Simulation summary

1. GeBiSbTeSe₃, two-dimensional (2D) nanosheet: LAK (remark: doubtful: the cell and its end members may not have kept one structure) mixing energy relative to isostructural GeBiSbTe₄ and GeBiSbSe₄ sheets 11.78 meV atom⁻¹